Simulation summary

wurtzite BeSe by SCAN → electron band mass 0.39 mₑ
TiSHCl (R3m), +0.8% biaxial strain in the (0001) plane by TM → electron band mass 1.79 mₑ
Y4Hf3Si3O18 (Cm) by PBEsol (remark: doubtful) → electron band mass 1.39 mₑ
Ga₃AlN₄ (P3m1), -1.6% uniaxial strain along [0001] by r2SCAN → electron band mass 0.22 mₑ
Cs₂GeCl₃Br (I4mm), on the lattice of Cs2SnCl3Br by EV93 → electron band mass 0.39 mₑ
C₃H₇NO₂ (P-1), at 2 GPa by r²SCAN+D3(BJ)-ATM → electron band mass 2.90 mₑ
Mg₂HfZrN₄ (P2/m) by LDA+U (remark: doubtful) → electron band mass 0.32 mₑ
KScS₂ (P6₃/mmc) by HSE06 → electron band mass 0.67 mₑ
C₄S₆ (P2₁/c), -3% biaxial strain in the (010) plane by r²SCAN+D3(BJ) (remark: doubtful) → electron band mass 1.62 mₑ
C₂₀F₁₄N₄ (P-1), at 3 GPa by WC (remark: doubtful) → electron band mass 4.89 mₑ
CsNa₂PO₄ (I-42m), on the lattice of CsNa2VO4 by r2SCAN → electron band mass 0.46 mₑ
Al4As3Sb (R3m) by HSEsol → electron band mass 0.31 mₑ
Li₂Al₂SeTe₃ (C2) by PBEsol → electron band mass 0.36 mₑ
Lu2CCl2 (R-3m), at 1 GPa by r²SCAN+D4 → electron band mass 0.50 mₑ
AgCuAl₂S₄ (I-42m), +1.5% biaxial strain in the (001) plane, other dimensions held by SCAN → electron band mass 0.24 mₑ
GeBiSbTe4, sheet by PBEsol → electron band mass 0.10 mₑ
CsNaBi₂Ti₄O₁₂ (Amm2), -0.5% biaxial strain in the (001) plane by PBEsol (remark: doubtful) → electron band mass 0.53 mₑ
epsilon-Bi₂O₃ (Pccn), -3.6% biaxial strain in the (001) plane by PBEsol → electron band mass 0.50 mₑ
Pb₅SSe₄ (Immm) by PBEsol (remark: doubtful) → electron band mass 0.12 mₑ
CsRbSn2O3 (R-3m), +3.6% shear strain between [1-100] and [0001] by LDA (remark: doubtful: the result may have an error that comes from the set-up or the analysis) → electron band mass 0.22 mₑ
Mg2SeS (P-4m2), -2% uniaxial strain along [100] by PBEsol+D3(BJ) → electron band mass 0.24 mₑ
Mg₃In₂P₄ (C2/c), at 6 GPa by PBEsol → electron band mass 0.36 mₑ
chalcopyrite CdSnP₂ (I-42d) by TASK → electron band mass 0.11 mₑ; vs measured: electron mass 0.035 m_e (density-of-states)
CaC₂ (P-1) by PBEsol → electron band mass 0.44 mₑ